Calculations on the initial uptake of bis(ethylcyclopentadienyl)ruthenium after the inhibitor acetylacetone (enol) (100 Pa; a layer with a one-molecule gap in each cell wherever it stays) on bare TiN(100) versus amorphous Si3N4 with 4.3 NH2 and 4.3 NH per nm² (precursor at 10 Pa) with transition-state theory on optB88-vdW//r2SCAN+rVV10 (no better than guessing on published processes) (remark: r2SCAN+rVV10 missed its lab check on sticking probabilities; first steps on ideal surfaces, not a film's selectivity; one patch of a glass that a learned potential made; the slab has a lower form; this approach missed its lab check on selectivity; uptake on Si3N4 is rough; uptake on TiN(100) is rough) yield a log10 of the uptake rate on TiN(100) over that on Si3N4 (150 °C) of 12.7, a log10 of the uptake rate on TiN(100) over that on Si3N4 (250 °C) of 10.4 and a log10 of the uptake rate on TiN(100) over that on Si3N4 (350 °C) of 8.8.